DFT results

formula, symmetry, case, method, remark, highest-frequency Γ mode without LO–TO splitting [1/cm]
LaZrCo2Sn2, P-3m1, at the lattice parameters of LaZrCo2Ge2, GGA-PBEsol, without LO-TO splitting, 259